Computed values

r2SCAN+U+rVV10 fit to orders, mean field predicts that BaMnCl₄ [No. 36] has a mean-field Néel temperature T_N from energy mapping of 90 K.

r2SCAN gives Y₅NiGa₂ [No. 69] a ρ of 5.38 g cm⁻³ and a cohesive energy E_c of 4.33 eV atom⁻¹.

r2SCAN predicts that LiLuZnP₂ [No. 156] has a V/N of 17.7 Å^3/atom.

HSE06 gives LuCoTeO₆ [No. 149] a calculated direct gap E_g^dir of 4.72 eV and a ρ of 7.35 g cm⁻³.

PBE gives NiRh3As2 [P-4m2] a magnetization M of 0.00 μB per atom.

HSE06 gives Tl₂MnSiSe₄ [No. 121] a calculated band gap of 1.19 eV.

the learned potential PET-MAD, at its own relaxed structure and not DFT's predicts that ScSn₂F₇ [No. 136] has a volume V after geometry optimisation with a machine-learned force field of 19.98 Å^3/atom, an E_f (MLIP energies, MLIP-relaxed geometries) of -3.040 eV atom⁻¹ and a MLIP energy above competing phases (MLIP-relaxed structures) of 112 meV atom⁻¹.

r2SCAN+rVV10 predicts that RbKPdSb2 [Cmcm] has a ΔE_f of -0.59 eV atom⁻¹.

r2SCAN+U gives RbMo2F7 [Fm-3m] a calculated direct gap E_g^dir of 1.78 eV.

PBEsol predicts that Li₂CaHfO₄ [No. 119] has a ρ of 5.31 g cm⁻³.

r2SCAN predicts that CeNi₂Ge₂ [No. 139] has a ρ of 8.03 g cm⁻³, a decomposition energy (negative if stable) of 18 meV atom⁻¹, a cohesive energy E_c of 4.89 eV atom⁻¹ and a DOS at E_F of 0.98 per eV per atom.

r2SCAN predicts that Rb3KO2 [P21/m] has a ρ of 3.89 g cm⁻³, a decomposition energy (negative if stable) of 31 meV atom⁻¹ and a cohesive energy E_c of 2.52 eV atom⁻¹.